Simulation summary

Task: estimate the r²SCAN result for the (110) surface of ZrRuCoGa [F-43m] (8.6 Å film).
Answer: work function φ 4.1 eV

Task: estimate the TASK result for GaAu2Zr(110) surface [Fm-3m] (11.6 Å thick layer).
Answer: work function φ 4.2 eV

Q: What does HSE06 give for the (11-20) surface of Mn2AuN [R-3m] (4.3 Å film) (remark: doubtful)?
A: The work function φ is 4.0 eV.

Q: What does HSE06 give for a (10-11) film of PtAg2 (about 11 Å thick ({511} on the underlying cubic axes), with Au for the outermost Ag)?
A: The work function φ is 5.1 eV.

Task: estimate the HSE06 result for Cu2Ni7La3(100) surface [C2/m] (4.1 Å thick layer) (remark: doubtful).
Answer: work function φ 3.3 eV

Task: estimate the HSEsol result for a (001)-oriented film of Sn7Au2Ni4 (about 8 Å thick, orientation given in the ordered crystal's axes, with silicon in place of the outermost tin).
Answer: work function φ 4.9 eV

Q: What does PBEsol give for PtTa2(100) surface [I4/mcm] (12.7 Å thick layer)?
A: The work function φ is 4.1 eV.

Q: What does HSE06 give for a (10-11) film of MgAg3Ga3 (about 13 Å thick (on the ordered crystal's own axes), with Cu for the outermost Ag)?
A: The work function φ is 4.3 eV.

Q: What does PBEsol give for Ru2BaO6(100) surface [Pbam] (6.0 Å thick layer)?
A: The work function φ is 4.1 eV.

Task: estimate the r²SCAN result for WV4(0001) surface [R-3m] (13.0 Å thick layer).
Answer: work function φ 3.9 eV

Task: estimate the r²SCAN result for Ni2CoRu(11-20) surface [P-6m2] (6.4 Å thick layer) (remark: doubtful).
Answer: work function φ 4.3 eV

Q: What does r²SCAN give for Sn2Au3Pd4(100) surface [C2/m] (8.4 Å thick layer)?
A: The work function φ is 4.6 eV.

Task: estimate the PBEsol result for a (110)-oriented film of AlCuPt (around 8 angstroms thick, outermost copper swapped out for silver).
Answer: work function φ 4.3 eV

Task: estimate the SOGGA result for Al5Rh6Hf(010) surface [Cmmm] (6.3 Å thick layer).
Answer: work function φ 4.8 eV

Task: estimate the PBEsol result for Nb2ZrN(100) surface [P4/nmm] (8.2 Å thick layer).
Answer: work function φ 3.5 eV

Task: estimate the r²SCAN result for the (010) surface of ScZr2Bi [Cmcm] (10.4 Å film).
Answer: work function φ 2.9 eV